Calculated properties

At the hybrid DFT (HSE06) level, Sc5Y3C2N2S4 (#8) shows a density of electronic states g(E) within roughly 0.4 eV on either side of the Fermi level of 0.214 states/eV per atom and a mixing energy relative to Y4CNS2 and Sc4CNS2 in the P2/m structure of 36.27 meV atom⁻¹.